Simulation summary

As2 O8 Pb1 Zr1 (#12) by DFT (r2SCAN) => conduction-band effective mass 0.85 m₀
B1 C6 N1 (#17) by r²SCAN+D4 => conduction-band effective mass 0.54 m₀
Al1 Au1 S2 (#166) by DFT (r2SCAN) => conduction-band effective mass 0.32 m₀
CuAlCl4 (P-42c) by r²SCAN+rVV10 => conduction-band effective mass 0.41 m₀
Cu5 I6 Li1 (#156) by r²SCAN+D4 => conduction-band effective mass 0.26 m₀
WMo2S6 (Cm) by r²SCAN+D4 => conduction-band effective mass 0.64 m₀
FeGa2Te4 (I-4) by r²SCAN+rVV10 => conduction-band effective mass 1.40 m₀
As1 H7 Si7 (#1) by r²SCAN+rVV10 => conduction-band effective mass 0.44 m₀
Ga1 I1 Te1 (#31) by r²SCAN+rVV10 => conduction-band effective mass 0.36 m₀
Bi3 Br1 Cl3 Sb1 (#12) by r²SCAN+rVV10 => conduction-band effective mass 0.27 m₀
Ge3N4 (I-43d) by DFT (PBEsol) => conduction-band effective mass 0.22 m₀
Hg2AsCl (Pmma) by r²SCAN+D4 => conduction-band effective mass 0.11 m₀
Hg1 P1 S2 Se1 (#2) by DFT (r2SCAN) => conduction-band effective mass 0.42 m₀
Br1 S1 Sb1 (#12) by DFT (r2SCAN) => conduction-band effective mass 0.33 m₀
HgPSe2S (P-1) by DFT (r2SCAN) => conduction-band effective mass 0.35 m₀
As1 O2 S4 Sb3 (#4) by r²SCAN+D4 => conduction-band effective mass 0.48 m₀
PtGeTe (Pca21) by r²SCAN+rVV10 => conduction-band effective mass 0.52 m₀
Ge1 Te4 Zr1 (#36) by r²SCAN+D4 => conduction-band effective mass 0.43 m₀
Li8 O6 Te1 (#148) by DFT (r2SCAN) => conduction-band effective mass 1.05 m₀
Cu3 S8 Ta2 Tl3 (#5) by DFT (r2SCAN) => conduction-band effective mass 1.42 m₀
pyrargyrite Ag3SbS3 by DFT (r2SCAN) => conduction-band effective mass 0.45 m₀
Al1 Li1 S4 Sn1 (#82) by DFT (r2SCAN) => conduction-band effective mass 0.64 m₀
Ge1 Mn1 Te2 (#141) by r²SCAN+rVV10 => conduction-band effective mass 0.25 m₀
As4 Fe1 Ga3 (#115) by r²SCAN+rVV10 => conduction-band effective mass 1.09 m₀
TlCuZrS3 (Cmcm) by DFT (r2SCAN) => conduction-band effective mass 0.84 m₀
wurtzite-stannite Cu2CdSiSe4 by DFT (r2SCAN) => conduction-band effective mass 0.13 m₀
Lu2InGa3O9 (P63cm) by DFT (r2SCAN) => conduction-band effective mass 0.32 m₀
O6 Ta1 Y1 Zr1 (#9) by DFT (r2SCAN) => conduction-band effective mass 1.73 m₀
stibioclaudetite (SbAsO3) (P21/c) by r²SCAN+D4 => conduction-band effective mass 1.05 m₀
I3 Y1 (#148) by DFT (r2SCAN) => conduction-band effective mass 1.33 m₀
H6 In1 K2 Rh1 (#225) by DFT (r2SCAN) => conduction-band effective mass 0.28 m₀
As1 Ga2 In1 P2 (#5) by r²SCAN+rVV10 => conduction-band effective mass 0.11 m₀